DFT results

Q: What does DFT (r2SCAN) give for Rb$_3$Ag$_3$Sb$_2$ (rubidium silver antimonide) (R$\bar{3}$m)?
A: The enthalpy of formation is -0.42 eV per atom.

Q: What does r2SCAN+rVV10 give for UTaO$_5$ (uranium tantalum oxide) (P222$_1$)?
A: The enthalpy of formation is -3.33 eV per atom.

Task: estimate the r2SCAN+U result for Cu2FeVO4 (P21/m).
Answer: enthalpy of formation -1.53 eV per atom

Q: What does DFT (r2SCAN) give for the Hf-Ta-Co compound Hf$_7$Ta$_4$Co$_8$ (I4/mmm)?
A: The enthalpy of formation is -0.32 eV per atom.

Task: estimate the hybrid DFT (HSE06) result for yttrium titanium tantalate (P$\bar{3}$1c).
Answer: enthalpy of formation -3.31 eV per atom

Task: estimate the DFT (r2SCAN) result for Zr2Be3Si (P-6m2).
Answer: enthalpy of formation -0.49 eV per atom

Q: What does r2SCAN+D3 give for Te11Cl2 (C2)?
A: The enthalpy of formation is -0.11 eV per atom.

Task: estimate the DFT (r2SCAN) result for K$_2$AgAs (potassium silver arsenide) (Cmcm).
Answer: enthalpy of formation -0.50 eV per atom

Task: estimate the DFT (r2SCAN) result for K2PtP2 (Cmcm).
Answer: enthalpy of formation -0.43 eV per atom

Q: What does DFT (r2SCAN) give for NbGeSb (P4/nmm)?
A: The enthalpy of formation is -0.37 eV per atom.

Task: estimate the DFT (r2SCAN) result for YFeGe$_2$ (yttrium iron germanide) (Cmcm).
Answer: enthalpy of formation -0.48 eV per atom

Task: estimate the DFT (r2SCAN) result for Hf2IrGe (Pmn21).
Answer: enthalpy of formation -0.91 eV per atom

Task: estimate the hybrid DFT (HSE06) result for LiHoO$_2$ (lithium holmium oxide) (P2$_1$/c).
Answer: enthalpy of formation -3.05 eV per atom

Task: estimate the DFT-PBE result for Mn4Se3S (R3m).
Answer: enthalpy of formation -0.51 eV per atom

Task: estimate the r2SCAN+rVV10 result for KAs$_2$F$_7$ (Imm2).
Answer: enthalpy of formation -2.48 eV per atom

Q: What does LAK give for Na$_2$Be$_4$SiP$_2$ (I4/mmm)?
A: The enthalpy of formation is -0.26 eV per atom.

Task: estimate the r2SCAN+U result for KCoPO$_4$·H$_2$O (Pc).
Answer: enthalpy of formation -1.91 eV per atom

Q: What does DFT (r2SCAN) give for Ca$_2$BN$_2$ (C2/m)?
A: The enthalpy of formation is -1.19 eV per atom.

Q: What does r2SCAN+U give for RbFe(SeO4)2 (P321)?
A: The enthalpy of formation is -1.19 eV per atom.

Q: What does r2SCAN+U give for LiMnVO$_4$ (lithium manganese vanadium oxide) (Pc)?
A: The enthalpy of formation is -2.33 eV per atom.

Q: What does hybrid DFT (HSE06) give for cubic rubidium magnesium fluoride?
A: The enthalpy of formation is -3.37 eV per atom.

Q: What does DFT (r2SCAN) give for Y$_6$Pt$_7$As$_5$ (yttrium platinum arsenide) (P$\bar{6}$2m)?
A: The enthalpy of formation is -1.31 eV per atom.

Q: What does r2SCAN+rVV10 give for LiErS$_2$ (lithium erbium sulfide) (R$\bar{3}$m)?
A: The enthalpy of formation is -2.15 eV per atom.

Q: What does DFT (r2SCAN) give for Fe$_3$Br$_6$Cl$_2$ (P1)?
A: The enthalpy of formation is -0.78 eV per atom.

Q: What does DFT (r2SCAN) give for Na$_5$Cr$_2$Nb$_3$O$_{10}$ (sodium chromium niobium oxide) (P$\bar{6}$m2)?
A: The enthalpy of formation is -2.35 eV per atom.

Task: estimate the PBE0 result for Cs2HfF6 (P-3m1).
Answer: enthalpy of formation -3.60 eV per atom

Task: estimate the DFT (r2SCAN) result for Li$_2$CeAs$_2$ (lithium cerium arsenide) (P$\bar{3}$m1).
Answer: enthalpy of formation -1.15 eV per atom

Task: estimate the DFT-PBE result for the Mn-Co-Ni-Sn compound Mn$_3$CoNi$_3$Sn (Pmm2).
Answer: enthalpy of formation -0.05 eV per atom

Q: What does DFT (r2SCAN) give for Th$_2$GeO$_6$ (C2/c)?
A: The enthalpy of formation is -3.37 eV per atom.

Task: estimate the DFT (r2SCAN) result for the Gd-Pt-Cd compound Gd$_2$Pt$_{15}$Cd$_3$ (R$\bar{3}$m).
Answer: enthalpy of formation -0.52 eV per atom

Q: What does r2SCAN+U give for Mn$_7$S$_2$Cl$_{10}$ (C2/m)?
A: The enthalpy of formation is -1.48 eV per atom.

Q: What does DFT-PBE give for ScBe2 (Fd-3m)?
A: The enthalpy of formation is -0.07 eV per atom.